Crystal, Space group, Case, Functional, Remark, Result
HfZrW2Ag2, No. 74, -, HISS, -, electronic DOS in a window of about ±0.4 eV centered on the Fermi energy 0.350 states/eV per atom
InZnVF6 (11-20) surface, No. 149, 10.7 Å film, HSE06, -, maximum local spin moment 1.642 Bohr magnetons
Au5Ag2Al (100) surface, No. 55, 5.6 Å film, HSE06, -, calculated band gap Eg 0.00 eV
Ru2AlGa3, No. 5, -, WC, doubtful: it includes the strain energy of another functional's geometry, enthalpy of formation -0.48 eV/atom